Computed values

Formula & Symmetry & Case & Theory & Result \\
\hline
trigonal Ge$_{3}$Si & P$\bar{3}$m1 & +0.8% uniaxial strain along [0001] & RPBE & min. optical phonon freq. at Γ (imag. as negative) 55.03 cm⁻¹ \\
rhombohedral InGaS$_{2}$ & R3m & on the lattice of InGaSe2 & PBE+D3(BJ) & bulk modulus 12 GPa \\